Within r2SCAN+rVV10, a two-dimensional (2D) nanosheet of AgS₂ in Fmmm (1-layer slab) is found to have an electron affinity of 5.11 eV.

Within DFT (LDA), a two-dimensional (2D) nanosheet of LaBrI₂ in Cmcm (1-layer slab) is found to have an electron affinity of 4.02 eV.

A tin atom occupying a bismuth lattice site (Sn_Bi) in a sheet of SiBiTe₃ (1 in every 6 substituted) was studied in DFT-HSE06, where its electron affinity equals 5.12 eV.

A (112̄0) slab of Rb₂NaMnH₆ in P3̄m1 (5.9 Å thick layer) was studied in DFT-PBEsol, where its electron affinity equals 1.78 eV.

Within HISS, the (001) surface of Li2Cu2TiS4 in I-42m (5.6 Å film) is found to have an electron affinity of 1.72 eV.

A (100) slab of Li₂RaSnSe₄ in I4̄2m (10.7 Å thick layer) was studied in DFT-HSE06, where its electron affinity equals 3.62 eV.

Within DFT-PBEsol, a (110) slab of BaSnNb₂O₈ in C2/m (10.0 Å thick layer) is found to have an electron affinity of 2.93 eV.

A (010) slab of NaSr₃Sb₂H in Immm (12.2 Å thick layer) was studied in DFT (LDA), where its electron affinity equals 1.97 eV.

Within TASK, a (112̄0) slab of rubidium hexafluoridobromate(V) in R3̄m (11.7 Å thick layer) is found to have an electron affinity of 3.60 eV.

Within PBEsol+D3(BJ), a (100) slab of ordered Sn₀.₅Ge₀.₅ in P2₁ (12.6 Å slab, dangling bonds saturated with H) is found to have an electron affinity of 4.17 eV.

Within DFT-PBEsol, the (11-20) surface of MgZn3Se3Te in R3m (4.1 Å film) is found to have an electron affinity of 3.25 eV.

A (100) slab of InAl₂NP₂ in Imm2 (9.4 Å thick layer) was studied in DFT-r2SCAN, where its electron affinity equals 3.94 eV.